Zn at the Σ13 (320) symmetric tilt grain boundary about [001] in fcc Cu (A = 0.69 nm² per solute) was studied in RPBE (remark: the same calculation in r2SCAN missed its lab check), where its solute binding energy at the most stable site relative to a substitutional site in bulk Cu, negative if bound equals -0.16 eV.